First-principles data

| Formula | Symmetry | Functional | Absorption cross section per unit volume of a small sphere in water from 400 to 700 nm [μm²/μm³] | Absorption cross section per unit volume of a small sphere in water from 700 to 1350 nm [μm²/μm³] |
|---|---|---|---|---|
| Sc4NbRu5 | P4/mmm | r²SCAN | 12 | 6.9 |
| Mg2Au4Ga | C2/m | r²SCAN | 13 | 3.3 |
| Y2Se | P-3m1 | r2SCAN+rVV10 | 20 | 8.6 |
| Ca2PdAl | R3m | r2SCAN+rVV10 | 61 | 7.3 |
| CeCr2B6 | Immm | r²SCAN | 15 | 4.9 |
| ZrPd3In2 | P4/mmm | r²SCAN | 20 | 5.5 |
| VW5Al2 | P-4m2 | r²SCAN | 9.3 | 3.3 |
| CaY2Cu9 | R-3m | r²SCAN | 25 | 3.7 |